anti-K2NiF4-type K4OBr2, (100) slab, 5.1 Å thin film / DFT (PBEsol) / specific surface energy: 0.17 J/m^2
Ag4Cd8Tl4S15Cl (space group Cm) / r2SCAN+D4 (remark: doubtful) / highest spin moment of any atom: 0.021 μ_B